* Bi1 Br2 I4 Mo1 (C2), temperature: 300: PET-OMat, anharmonic (SCPH), on a structure that the potential relaxed and DFT didn't lowest static mode wavenumber in the superlattice at 300 K from SCPH using a machine-learned force field 6 cm^-1, static frequency of the softest cell-doubling mode at 300 K (SCPH, machine-learned potential) 6 cm^-1, static ω(Γ) of the lowest optical mode, if IR-active, at T = 300 K (SCPH, MLIP) 17 cm^-1, anharmonicity score σ^A with quantum zero-point fluctuations at 300 K from SCPH using an MLIP 0.28, vibrational free energy F_vib at T = 300 K (SCPH, ML potential) -80.3 meV atom⁻¹
* Rb3LaF6 (R3), temperature: 300: PET-MAD, anharmonic (SCPH), on a structure that the potential relaxed and DFT didn't lowest static mode wavenumber in the superlattice at 300 K from SCPH using a machine-learned force field 11 cm^-1, static frequency of the softest cell-doubling mode at 300 K (SCPH, machine-learned potential) 11 cm^-1, static ω(Γ) of the lowest optical mode, if IR-active, at T = 300 K (SCPH, MLIP) 30 cm^-1, degree of anharmonicity σ at 300 K from SCPH with a machine-learning potential 0.41, vibrational free energy F_vib at T = 300 K (SCPH, ML potential) -37.4 meV atom⁻¹, minimum T with no imaginary phonon modes (SCPH + MLIP) 0.0 K
* Eu1 O5 Ti1 Y1 (P21/m), temperature: 300: PET-OMat, anharmonic (SCPH), on a structure that the potential relaxed and DFT didn't lowest static mode wavenumber in the superlattice at 300 K from SCPH using a machine-learned force field 41 cm^-1, static frequency of the softest cell-doubling mode at 300 K (SCPH, machine-learned potential) 41 cm^-1, anharmonicity score σ^A with quantum zero-point fluctuations at 300 K from SCPH using an MLIP 0.23, vibrational free energy F_vib at T = 300 K (SCPH, ML potential) 29.8 meV atom⁻¹, minimum T with no imaginary phonon modes (SCPH + MLIP) 0.0 K
* Ca1 Cu2 S2 (I41/amd), temperature: 300: PET-OMat, anharmonic (SCPH), on a structure that the potential relaxed and DFT didn't lowest static mode wavenumber in the superlattice at 300 K from SCPH using a machine-learned force field -18 cm^-1, static frequency of the softest cell-doubling mode at 300 K (SCPH, machine-learned potential) -17 cm^-1, degree of anharmonicity σ at 300 K from SCPH with a machine-learning potential 0.43